DFT results

Formula & Symmetry & Case & Method & Result & expt. \\
\hline
HgCd₃S₂Te₂ & P3m1 & under uniaxial strain of +2% in the [0001] direction & N12 & lowest optical-branch frequency at the BZ center (negative for an imaginary mode) 20.68 1/cm & - \\
ordered W₀.₂₅Mo₀.₇₅N & P3̄m1 & - & DFT-PBEsol & lowest optical-branch frequency at the BZ center (negative for an imaginary mode) 94.25 1/cm; ab-plane electron-phonon resistivity at room temperature 11.23 uOhm cm; c-axis resistivity due to electron-phonon scattering at room temperature 47.22 uOhm cm; electron-phonon coupling strength λ 0.641; mean free path le of conduction electrons at room temperature 5.473 nm & - \\
Cd₂Pb₄Se₅Te & P3̄m1 & - & DFT-PBEsol & lowest optical-branch frequency at the BZ center (negative for an imaginary mode) 29.30 1/cm & - \\
Os₂Ca₂Ge₂C & C2/m & fixed Ca₂Fe₂Ge₂C cell & DFT-PBEsol & lowest optical-branch frequency at the BZ center (negative for an imaginary mode) 119.8 1/cm & - \\
Nb2FePtSn2 & I-42d & +3% biaxial strain in the (100) plane, other dimensions held & DFT-HSE06 & lowest optical-branch frequency at the BZ center (negative for an imaginary mode) 78.64 1/cm & - \\
WTa₂Si₆ & C222 & - & PET-MAD-S 1.6 (machine-learned potential) & lowest optical-branch frequency at the BZ center (negative for an imaginary mode) 131.2 1/cm & - \\
CuCd2InSe4 & Cm & +2% biaxial strain in the (010) plane & DFT-PBEsol & lowest optical-branch frequency at the BZ center (negative for an imaginary mode) 37.53 1/cm & - \\
Sc₆Mg₂NO & Fm3̄m & - & SevenNet-0 (machine-learned potential) & lowest optical-branch frequency at the BZ center (negative for an imaginary mode) 103.7 1/cm & - \\
Ge₂N₂O & Cmc2₁ & +3% strain along [010], no Poisson relaxation & DFT-PBEsol & lowest optical-branch frequency at the BZ center (negative for an imaginary mode) 136.8 1/cm; average electronic part of the relative permittivity 4.161; polarization-averaged long-wavelength refractive index 2.040 & Ge2N2O (phase not stated): refractive index 1.8 (film, GeO2 layer nitrided by long ammonia anneal) \\
Al5P3As2 & Imm2 & at 1 GPa & DFT-PBEsol & lowest optical-branch frequency at the BZ center (negative for an imaginary mode) 77.69 1/cm; average lattice thermal conductivity at room temperature 35.87 W m-1 K-1; average κL at room temperature (isotopically pure) 35.87 W m-1 K-1 & - \\
GaAlS2Se & Cm & +1% biaxial strain in the (100) plane, other dimensions held & DFT (LDA) & lowest optical-branch frequency at the BZ center (negative for an imaginary mode) 87.87 1/cm & - \\
CoIrRuW & Pmmm & - & DFT-PBEsol & lowest optical-branch frequency at the BZ center (negative for an imaginary mode) 98.38 1/cm; electron-phonon coupling strength λ 0.259; mean free path le of conduction electrons at room temperature 12.85 nm & - \\
HgLi₂SiS₂Se₂ & C2 & - & DFT-PBEsol & lowest optical-branch frequency at the BZ center (negative for an imaginary mode) 46.75 1/cm; average electronic part of the relative permittivity 6.346; polarization-averaged long-wavelength refractive index 2.519 & - \\
Mg3ZnS4 & R-3m & - & DFT-PBEsol & lowest optical-branch frequency at the BZ center (negative for an imaginary mode) 89.56 1/cm; average lattice thermal conductivity at room temperature 2.505 W m-1 K-1; κL perpendicular to c at room temperature 2.662 W m-1 K-1; c-axis lattice thermal conductivity at room temperature 2.192 W m-1 K-1; average κL at room temperature (isotopically pure) 2.525 W m-1 K-1 & - \\
In₂Mg₃Ca₃ & P6̄2m & - & PET-OMAD-S (machine-learned potential) & lowest optical-branch frequency at the BZ center (negative for an imaginary mode) 70.11 1/cm & - \\
CdCu₂SiSeTe₃ & Cm & - & DFT-PBEsol & lowest optical-branch frequency at the BZ center (negative for an imaginary mode) 41.85 1/cm & - \\
YCuTe₂ & R3m & - & HSE06+D3(BJ) & lowest optical-branch frequency at the BZ center (negative for an imaginary mode) 12.05 1/cm & - \\
Au₂RbCsBr₂F₄ & Cm & fixed CsRbAu₂Cl₂F₄ cell & DFT-r2SCAN & lowest optical-branch frequency at the BZ center (negative for an imaginary mode) 27.60 1/cm & - \\
ordered Mo₀.₅W₀.₅Ge₂ & Cmmm & under 6 GPa pressure & PET-OMat-S (machine-learned potential) & lowest optical-branch frequency at the BZ center (negative for an imaginary mode) 126.2 1/cm & - \\
vacancy-ordered double perovskite Cs2ZrBr6 & Fm-3m & - & DFT-PBEsol & lowest optical-branch frequency at the BZ center (negative for an imaginary mode) 28.18 1/cm; average electronic part of the relative permittivity 3.637; polarization-averaged long-wavelength refractive index 1.907; ne − no 0.000 & - \\
SnPb₃O₆ & R3̄ & under uniaxial strain of +2% in the [112̄0] direction & DFT-PBEsol & lowest optical-branch frequency at the BZ center (negative for an imaginary mode) 66.24 1/cm; average electronic part of the relative permittivity 7.702; polarization-averaged long-wavelength refractive index 2.775 & - \\
NbWSiC3 & P3m1 & - & DFT-HSE06 & lowest optical-branch frequency at the BZ center (negative for an imaginary mode) 89.86 1/cm & - \\
Ga₆N₂P₂SbAs & P1 & fixed Al₆N₂P₂SbAs cell & DFT-PBEsol & lowest optical-branch frequency at the BZ center (negative for an imaginary mode) 65.00 1/cm & - \\
CaRhNi & Imma & - & DFT-PBEsol & lowest optical-branch frequency at the BZ center (negative for an imaginary mode) 116.6 1/cm; electron-phonon coupling strength λ 0.245; mean free path le of conduction electrons at room temperature 7.569 nm & - \\